Computed values

| Crystal | Symmetry | System | Method | Remark | Result |
|---|---|---|---|---|---|
| IrFe2(010) | Cmcm, orthorhombic | 13.2 Å film | GGA-PBEsol | not the ground state; doubtful | avg. NN distance r_NN 2.485 Å; film thickness (nucleus to nucleus) 11.59 Å; smallest interatomic separation 2.480 Å |
| CdHgZn2Te4 | Amm2 | - | HSE | - | calculated largest energy gap near the Fermi level 1.177 eV; calculated energy separation between the highest filled and lowest empty states 1.177 eV |
| Rh6IrFe2 | C2/m, monoclinic | - | GGA-PBEsol | - | lowest ω_opt(Γ) (< 0 if imaginary) 107.3 cm⁻¹ |
| alpha-As2Te3 | C2/m | Re substituting for Te (site 1 of 3), 1 in 18 | rVV10 | - | calculated energy separation between the highest filled and lowest empty states 0.000 eV |